Simulation summary

At the rev-vdW-DF2//r2SCAN+rVV10 level, the removal of one surface atom as SiF(g) on initially bare Si0.5Ge0.5(100), with buckled dimers (p(2×2)), after adsorbing 3.3 HF per nm² (1.23 nm² cell) (remark: not checked against measurements; an upper bound; one random arrangement of the alloy) shows a removal energy (at the easiest site found, with any ligands taken from the surface) of 5.03 eV.
According to HSE06 ΔSCF, an O atom (bonded to 4 Al at 1.77 to 2.02 Å; 2.7 Å into the amorphous Al2O3 from the SiO2/Al2O3 interface nearest the channel's lower face) in a stack of Al2O3/SiO2 on Si(001) (remark: atoms' shifts narrowly missed their lab check; one small model of the interface; includes this model's interface dipole) has a core-level O 1s binding-energy shift (relative to the mean line inside the amorphous SiO2 on the channel's upper face) of -0.32 eV.